{"formula": "La₂Al₂I", "sg": "P6₃/mmc", "xc": "DFT-PBE", "energy above competing phases [meV/atom]": -35, "cohesive energy [eV/atom]": 4.13, "states at Fermi level [per eV per atom]": 0.41}
{"formula": "δ-Y₂Si₂O₇", "sg": "Pnma", "xc": "DFT (r2SCAN)", "energy above competing phases [meV/atom]": 5}
{"formula": "LiAlTe₂", "sg": "Cc", "xc": "r2SCAN+rVV10", "energy above competing phases [meV/atom]": -53}
{"formula": "La₂NbReN₆", "sg": "R3", "xc": "r2SCAN+rVV10", "energy above competing phases [meV/atom]": -20}
{"formula": "InSeI", "sg": "P6₃mc", "xc": "r2SCAN+rVV10", "energy above competing phases [meV/atom]": 28}
{"formula": "SrCa₂SnS₄", "sg": "P2/m", "xc": "r2SCAN+rVV10", "energy above competing phases [meV/atom]": 55}
{"formula": "CsAlTi2O6", "sg": "C2/c", "xc": "r2SCAN+rVV10", "energy above competing phases [meV/atom]": 9}
{"formula": "LiBaTaSe₄", "sg": "I-4", "xc": "DFT-PBE", "energy above competing phases [meV/atom]": 16}